Computed values

Task: estimate the HISS result for the (110) surface plane of Au2AgAl intermetallic (P4/mmm, no. 123) (t_film = 8.7 Å).
Answer: work function 4.62 eV

Q: What does r2SCAN+SOC give for the (100) surface plane of NbWMo3 intermetallic (I4mm, no. 107) (t_film = 11.1 Å)?
A: The work function is 3.91 eV.

Task: estimate the GGA-PBEsol result for the (100) surface of YCo2Ga2 (I4/mmm) (4.0 Å film).
Answer: work function 4.06 eV

Q: What does r²SCAN give for the (10-10) surface of Mg2Co3Ga (P63/mmc) (12.6 Å film)?
A: The work function is 3.83 eV.

Task: estimate the r2SCAN+rVV10+SOC result for the (110) surface plane of Pd4AuZn5 intermetallic (P4/mmm, no. 123) (t_film = 8.1 Å).
Answer: work function 4.68 eV

Task: estimate the r²SCAN result for a (11-20)-oriented film of Hf4InC2Sb (around 8 Å in thickness, indices relative to the ordered structure's axes, outermost Sb exchanged for P).
Answer: work function 3.65 eV

Q: What does GGA-PBEsol give for the (110) surface of BaAg3Sb2 (C2/m) (13.2 Å film)?
A: The work function is 3.52 eV.

Task: estimate the GGA-PBEsol result for Cl substituting for Te (site 2 of 3) in a sheet of Bi2Te3 (1 in 18) (remark: doubtful).
Answer: work function 4.15 eV

Task: estimate the GGA-PBEsol result for a (10-10)-oriented film of GdPt2In intermetallic (t ≈ 8 Å, outermost Gd atoms replaced with Dy).
Answer: work function 3.88 eV

Q: What does HSE06 give for a (10-10)-oriented film of MgPd3Cu2 intermetallic (~7 Å thick ({211} of the parent cubic lattice), outermost Cu replaced by Ni) (remark: doubtful)?
A: The work function is 4.60 eV.

Q: What does r2SCAN+D3(BJ)-ATM give for the (100) surface plane of Mg3WRh4 intermetallic (I4/mmm, no. 139) (t_film = 6.5 Å)?
A: The work function is 4.42 eV.

Task: estimate the r2SCAN+D3(BJ)-ATM result for the (11-20) surface of Sc2AsS (R-3m) (7.5 Å film).
Answer: work function 3.54 eV

Task: estimate the LDA result for the point defect Bi_Se (site 4 of 5) in a sheet of Ga6Se5S (sublattice concentration 1/15) (remark: doubtful).
Answer: work function 5.80 eV

Task: estimate the HSE03 result for the (100) surface plane of Ti5Te (titanium telluride) (Cmmm, no. 65) (t_film = 8.1 Å).
Answer: work function 3.88 eV

Task: estimate the r2SCAN+SOC result for the (100) surface plane of Au2Cu8Si (gold copper silicide) (C2/m, no. 12) (t_film = 12.7 Å).
Answer: work function 4.67 eV

Task: estimate the HSE06 result for the (100) surface plane of Nb2WMo8 intermetallic (C2/m, no. 12) (t_film = 7.8 Å).
Answer: work function 3.91 eV

Q: What does r²SCAN give for the (110) surface of V4Mo5 (I4/mmm) (12.9 Å film)?
A: The work function is 4.64 eV.

Q: What does r2SCAN+rVV10 give for the (100) surface plane of TiAl2 intermetallic (Pmmn, no. 59) (t_film = 4.6 Å)?
A: The work function is 3.90 eV.

Task: estimate the r2SCAN+rVV10 result for CrMoCN(11-20) surface (P3m1, no. 156) (t_film = 5.6 Å).
Answer: work function 4.20 eV

Task: estimate the r2SCAN+rVV10 result for the (001) surface plane of FeRh2Al8 intermetallic (Immm, no. 71) (t_film = 10.7 Å) (remark: not the ground state; doubtful: the k-mesh, or the interpolation on it, may be too coarse).
Answer: work function 4.66 eV

Task: estimate the HISS result for the (110) surface plane of Zr5Rh4Cu intermetallic (P4/mmm, no. 123) (t_film = 4.6 Å).
Answer: work function 3.82 eV

Task: estimate the WC result for the (001) surface plane of Sc2Ti2Sn2N (scandium titanium tin nitride) (I4/mmm, no. 139) (t_film = 22.1 Å).
Answer: work function 3.32 eV

Q: What does HSEsol give for the (100) surface of Ru3Rh (Imm2) (5.4 Å film)?
A: The work function is 4.65 eV.

Q: What does GGA-PBEsol give for the (110) surface of IrIn2 (Fm-3m) (11.2 Å film)?
A: The work function is 4.42 eV.